Computed values

Compound	Case	Method	Remark	Thermochemical reaction threshold ΔE(0 K) [eV]
the gas-phase dissociative electron attachment e⁻ + CF3CH=CF2 → CF2CHCF2⁻ + F	parent molecule: 1,1,3,3,3-pentafluoropropene	r2SCAN-D4//ωB97X-D3(BJ)	not checked against measurements	4.08
Cl atom elimination from SiHCl2 upon gas-phase electron capture to leave the SiHCl⁻ anion	-	ωB97M-V//ωB97X-D3(BJ)	not checked against measurements	2.20
gas-phase dissociative electron attachment e⁻ + SiH3(CH2tBu) → SiH3⁻ + CH2tBu	-	B2GP-PLYP-D3(BJ)//ωB97X-D3(BJ)	not checked against measurements	2.31
e + WBr4 → Br + WBr3+ + 2e (dissociative ionization, gas phase)	-	PBE0-D3(BJ)//ωB97X-D3(BJ)	not checked against measurements; a ground state's spin is unsure	11.26
gas-phase ion-pair formation e⁻ + HfMeF3 → HfMeF2⁺ + F⁻ + e⁻	-	CCSD(T)//ωB97X-D3(BJ)	not checked against measurements	11.12
gas-phase dissociative electron attachment e⁻ + Ge(OH)(OiPr) → Ge(OiPr)⁻ + OH	-	CCSD(T)//ωB97X-D3(BJ)	not checked against measurements	3.86
electron-attachment-induced AsH3 loss from gas-phase LaCl3(AsH3) giving LaCl3⁻	-	B2GP-PLYP-D3(BJ)//ωB97X-D3(BJ)	not checked against measurements	-0.72
gas-phase dissociative electron attachment e⁻ + c-C4H6F2 → C4H5F2⁻ (SMILES FC1(F)[CH]CC1) + H	parent molecule: 1,1-difluorocyclobutane	r2SCAN-D4//ωB97X-D3(BJ)	not checked against measurements	3.12
the gas-phase dissociative electron attachment e⁻ + MeSH → SMe⁻ + H	parent molecule: methanethiol	PBE0-D3(BJ)//ωB97X-D3(BJ)	not checked against measurements	1.85
gas-phase ion-pair formation e⁻ + MgH(vinyl) → MgH⁺ + C2H3⁻ + e⁻	-	PBE0-D3(BJ)//ωB97X-D3(BJ)	not checked against measurements	9.43
reaction ReO3(NH2)(g) + e⁻ → ReO2(NH2)(g) + O⁻(g)	-	r2SCAN-D4//ωB97X-D3(BJ)	not checked against measurements	4.78
gas-phase dissociative electron attachment e⁻ + HfCpBr → HfCp⁻ + Br	-	r2SCAN-D4//ωB97X-D3(BJ)	not checked against measurements; a ground state's spin is unsure	4.39
e + NO3 → O + NO2+ + 2e (dissociative ionization, gas phase)	parent molecule: the neutral radical of the nitrato ligand	ωB97M-V//ωB97X-D3(BJ)	not checked against measurements	11.71
electron-attachment-induced PH3 loss from gas-phase AlH3(PH3) giving AlH3⁻	-	PBE0-D3(BJ)//ωB97X-D3(BJ)	not checked against measurements	0.17
electron-impact ion-pair formation from gas-phase MoHF2 giving MoF2⁺ and H⁻	-	r2SCAN-D4//ωB97X-D3(BJ)	not checked against measurements	10.86
gas-phase dissociative electron attachment e⁻ + MeNO2 → NO2⁻ + CH3	parent molecule: nitromethane	ωB97M-V//ωB97X-D3(BJ)	not checked against measurements	0.31
the gas-phase dissociative ionization e⁻ + Ni(CO)3(PF3) → Ni(CO)2(PF3) + CO⁺ + 2 e⁻	-	ωB97M-V//ωB97X-D3(BJ)	not checked against measurements	15.33
the gas-phase ion-pair formation e⁻ + NbH3 → NbH2⁺ (rearranged) + H⁻ + e⁻	-	B2GP-PLYP-D3(BJ)//ωB97X-D3(BJ)	not checked against measurements; a structure keeps a stray imaginary mode	9.19
reaction TeO3(g) + e⁻ → TeO2(g) + O⁻(g)	-	PBE0-D3(BJ)//ωB97X-D3(BJ)	not checked against measurements	0.40
e + TaOCl → O + TaCl+ + 2e (dissociative ionization, gas phase)	-	PBE0-D3(BJ)//ωB97X-D3(BJ)	not checked against measurements; a ground state's spin is unsure; lacks the spin-orbit correction	15.13
electron-induced dipolar dissociation (DD) of an isolated Ni(OH) molecule into Ni⁺ and [OH]⁻	-	CCSD(T)//ωB97X-D3(BJ)	not checked against measurements; spin-contaminated	9.26
gas-phase electron-impact dissociative ionization BaCl + e⁻ → Cl⁺ + Ba + 2e⁻	-	PBE0-D3(BJ)//ωB97X-D3(BJ)	not checked against measurements	17.74
gas-phase dissociative electron attachment e⁻ + HCOF → FCO⁻ (much stretched) + H	-	CCSD(T)//ωB97X-D3(BJ)	not checked against measurements	1.93
dissociative electron ionisation of an isolated AsH(CF3) molecule into AsH⁺, neutral CF3 and 2 outgoing electrons	-	B2GP-PLYP-D3(BJ)//ωB97X-D3(BJ)	not checked against measurements	11.92
gas-phase dissociative ionization e⁻ + GeMe3(O2CH) → GeMe3⁺ + O2CH + 2 e⁻	-	PBE0-D3(BJ)//ωB97X-D3(BJ)	not checked against measurements	10.63
electron-induced dipolar dissociation (DD) of an isolated In(OAc) molecule into In⁺ and [OAc]⁻	-	ωB97M-V//ωB97X-D3(BJ)	not checked against measurements	6.95
gas-phase dissociative ionization e⁻ + InMe(AsH3) → InMe⁺ + AsH3 + 2 e⁻	-	CCSD(T)//ωB97X-D3(BJ)	not checked against measurements	7.52
the gas-phase ion-pair formation e⁻ + TMDSO → CH3SiH(O)CH3⁻ + SiHMe2⁺ + e⁻	parent molecule: 1,1,3,3-tetramethyldisiloxane	ωB97M-V//ωB97X-D3(BJ)	not checked against measurements	9.37
H atom elimination from GeHF upon gas-phase electron capture to leave the GeF⁻ anion	-	PBE0-D3(BJ)//ωB97X-D3(BJ)	not checked against measurements	1.67
gas-phase ion-pair formation e⁻ + AlMe3(PH3) → AlMe3⁻ + PH3⁺ + e⁻	-	CCSD(T)//ωB97X-D3(BJ)	not checked against measurements	10.25
gas-phase ion-pair formation e⁻ + SiCl(OMe)2 → SiCl(OMe)⁻ + OCH3⁺ (rearranged) + e⁻	-	B2GP-PLYP-D3(BJ)//ωB97X-D3(BJ)	not checked against measurements	9.69
gas-phase dissociative attachment (e + Ga(NCO) → NCO + Ga⁻)	-	B2GP-PLYP-D3(BJ)//ωB97X-D3(BJ)	not checked against measurements; an atom's spin-orbit lowering may be too small	4.60